Calculated properties

## CoMn (P4/mmm)
PBEsol results
density ρ: 9.156 g/cm^3
avg. NN distance rNN: 2.436 Å
cell length a: 2.436 Å
unit-cell edge length c: 3.479 Å
mean Co-site bond distance (CN = 12): 2.444 Å

## NaI (Fm-3m), (110) in-plane biaxial strain of +1.6%
PBEsol results
density ρ: 3.738 g/cm^3
avg. NN distance rNN: 3.203 Å
shortest Na–neighbor distance in the first coordination shell: 3.203 Å
longest Na–neighbour distance in the first coordination sphere: 3.247 Å
strain component in the direction normal to (110): -1.216 %
experimental value: unstrained NaI (Fm-3m): density = 3.67 g/cm³ (nominal density)